Crystal & System & Theory & Remark & Magnitude of the vacuum-level step across the film [eV] \\
\hline
free-standing (110) slab of tetragonal (P42/nmc) HfO$_{2}$ with 6 cation layers & 2 adsorbed NH$_{3}$ per face per 26 Å² surface unit cell, indices based on a 3.6 × 3.6 × 5.2 Å unit cell & r²SCAN+rVV10 & not checked against measurements; it may have no barrier to the lower form; sensitive to the arrangement of H; only metastable & 0.02 \\